[HSE12] Ti2TeSe6 (space group C2/m), sheet, 3 layers: ionisation energy = 5.68 eV
[PBEsol+SOC] Co3Rh (space group #123): DOS near E_F (about ±0.2 eV) = 1.352 states/eV per atom, maximum local spin moment = 1.681 μB, maximum magnitude of the site-projected orbital moment = 0.074 μB